DFT results

Q: What does TASK on r²SCAN geometries give for MgZnO2 (Pmc21) with 12.5% of the Mg sites occupied by Sn (2.6×10²¹ cm⁻³) (chemically ordered alloy, periodic neutral impurities, r2SCAN lattice of the undoped host, spin-orbit coupling neglected) (remark: not checked against measurements; the host is distorted throughout the cell)?
A: The energy of the lowest VBM-derived level in the doped crystal relative to the undoped VBM is -0.275 eV, the SW of the lowest VBM sublevel is 41 %, the doping shift ΔE_v of the second-lowest-energy component of the split VB edge is 0.141 eV and the spectral weight of the second-lowest VBM-derived level is 41 %.

Task: estimate the r2SCAN meta-GGA result for AlN (P63mc) with C on 2.78% of the Al sites (1.3×10²¹ cm⁻³) (periodic array of neutral dopants, at the undoped r2SCAN lattice, site symmetry m, no spin-orbit coupling) (remark: not checked against measurements).
Answer: shift due to doping of the lowest-energy majority-spin level arising from the splitting of the valence band maximum (VBM) -0.429 eV, spectral weight of the lowest level of the split valence band edge (majority spin) 9 %, ΔE_VBM (doped − undoped, 2nd-lowest sublevel, maj. spin) 0.035 eV and share of the valence-band-edge spectral weight in its second-lowest split component (majority spin) 82 %

Q: What does r²SCAN on r²SCAN+rVV10 geometries give for Ru-doped 2H-WS2 (P63/mmc) with 4.17% of W sites substituted (7.7×10²⁰ cm⁻³) (bulk layered crystal, periodic neutral dopants, undoped r2SCAN+rVV10 lattice, site symmetry mm2, no SOC) (remark: not checked against measurements; another form is close in energy, and other methods may prefer it; the valence band edge is ill-defined)?
A: The energy of the lowest VBM-derived level in the doped crystal relative to the undoped VBM is -0.149 eV, the SW of the lowest VBM sublevel is 71 %, the doping shift ΔE_v of the second-lowest-energy component of the split VB edge is 0.219 eV and the spectral weight of the second-lowest VBM-derived level is 23 %.

Q: What does HSE06 on r²SCAN geometries give for Zn2SnO4 (P4122) with 6.25% of the Zn sites occupied by W (1.5×10²¹ cm⁻³) (neutral dopants periodically arranged on sites of symmetry 2 with 6-fold oxygen coordination, undoped lattice constants from r2SCAN, SOC omitted) (remark: not checked against measurements)?
A: The shift due to doping of the lowest-energy majority-spin level arising from the splitting of the valence band maximum (VBM) is -0.459 eV, the spectral weight of the lowest level of the split valence band edge (majority spin) is 10 %, the ΔE_VBM (doped − undoped, 2nd-lowest sublevel, maj. spin) is -0.090 eV, the share of the valence-band-edge spectral weight in its second-lowest split component (majority spin) is 45 %, the doping shift of level 3 (counted upward in energy) of the split VBM, majority spin is 0.008 eV and the spectral weight of level 3 (third-lowest in energy) of the split valence band edge, majority spin is 26 %.

Q: What does r2SCAN meta-GGA give for diamond (Fd-3m) with 1.56% of the C atoms replaced by Al (2.8×10²¹ cm⁻³) (neutral dopants in a periodic supercell, undoped r2SCAN lattice parameters, without SOC) (remark: not checked against measurements; its carriers are neither clearly free nor bound; the valence band edge is ill-defined)?
A: The change in energy with doping of the lowest level split from the top of the valence band, for minority spin is -1.018 eV, the VBM spectral weight in the lowest of its split levels (minority spin) is 31 %, the energy shift on doping of the second-lowest component of the split valence band maximum in the minority-spin channel is 0.604 eV and the minority-spin spectral weight of the second-lowest VBM sublevel is 66 %.

Q: What does HSE06 on r²SCAN+rVV10 geometries give for C-doped 2H-MoS2 (P63/mmc) with 2.08% of S sites substituted (7.7×10²⁰ cm⁻³) (bulk layered structure, periodically repeated neutral impurities, r2SCAN+rVV10 lattice of the pure host, spin-orbit coupling not included) (remark: not checked against measurements)?
A: The energy of the lowest VBM-derived level in the doped crystal relative to the undoped VBM is -0.175 eV, the SW of the lowest VBM sublevel is 80 %, the doping shift ΔE_v of the second-lowest-energy component of the split VB edge is 0.880 eV and the spectral weight of the second-lowest VBM-derived level is 16 %.